First-principles data

formula; system; theory; remark; shortest In-In interatomic distance in the supercell during the trajectory [Å]; minimum In–O distance reached in the cell [Å]; minimum In–Zn distance reached in the cell [Å]; shortest O-O interatomic distance in the supercell during the trajectory [Å]; minimum O–Zn distance reached in the cell [Å]; shortest Zn-Zn interatomic distance in the supercell during the trajectory [Å]
InGaZnO4; O PKA, layered Ga/Zn-ordered structure (b < a < c), PKA bonded to 2 Ga and 2 Zn, 182-atom supercell, 0 K, recoil about 3° off a bond axis, directed away from that neighbour, 62° from aiming at any bonded neighbour, 102° from the c axis, passing 1.0 Å from the O atom 4.2 Å ahead, one trajectory after a 15.7 eV recoil; r2SCAN molecular dynamics; may be off, as a trajectory didn't conserve energy well; 3.15; 1.92; 3.26; 1.37; 1.75; 2.77